Calculations on Ag3InZn [P-1, No. 2] with r2SCAN yield a ρλ figure of merit along the worst transport axis of 18.4 ×10⁻¹⁶ Ω m². Calculations on Ni10YZr [Pmmm, No. 47] with r2SCAN yield an yttrium site moment of -0.06 μB and a zirconium site moment of -0.10 μB. Calculations on BaMnO6Tc [P312, No. 149] with r2SCAN+U yield a maximum sphere-projected spin moment of 2.64 μB. With r2SCAN, we obtain for GaHf2Pd [Amm2, No. 38] (remark: metallic, and in good metals electrons carry most of the heat) a bulk modulus divided by modulus of rigidity of 2.53, a compressional wave velocity of 4.30 km/s, a transverse elastic wave velocity vt of 2.19 km/s, an average acoustic velocity of 2.45 km/s, a Debye temperature (ΘD) of 276 K and a minimum lattice thermal conductivity κ_min of 0.69 W m⁻¹ K⁻¹.